WVSeTe3 in #156, under biaxial strain of +1.2% in the (0001) plane; rev-vdW-DF2; maximum atom-resolved spin moment 0.872 Bohr magnetons; strain-induced change in total energy 2.884 meV/atom; ⟨σ∥⟩ (tension positive) 1.671 GPa
MnNi2Cl6, sheet; hybrid DFT (HSE06); maximum atom-resolved spin moment 4.538 Bohr magnetons
NaSr4V3O12 in #229; DFT (r2SCAN); maximum atom-resolved spin moment 0.000 Bohr magnetons
AgMoP2Se6 in C2; DFT (LDA); maximum atom-resolved spin moment 2.050 Bohr magnetons